Simulation summary

Li3NbO4 (space group C2/m) by optPBE-vdW → formation enthalpy -2.6 eV per atom
monoclinic Ag2MgGeSe3Te (space group Cm) by rev-vdW-DF2 (remark: doubtful: it includes the strain energy of another functional's geometry) → formation enthalpy -0.4 eV per atom
orthorhombic BaLuCuTe3 (space group Cmcm) by r2SCAN meta-GGA → formation enthalpy -1.4 eV per atom
cubic Cs2KRuC6N6 (space group Fm-3m) by AM05 (remark: doubtful: it includes the strain energy of another functional's geometry) → formation enthalpy -0.1 eV per atom